DFT results

A Zn atom (bonded to 4 O at 1.92 to 2.10 Å) in am-InGaZnO4 (undefected host, quenched structure no. 8) was studied in r2SCAN with semicore states (remark: such values missed their lab check; a learned potential made the glass), where its ⁶⁷Zn quadrupole coupling constant (C_Q) equals 28.7 MHz.